## PH3/TaC(100), clean surface, undissociated, 0.78 molecules/nm²
RPBE results
shortest bond from adsorbate P to surface Ta: 2.67 Å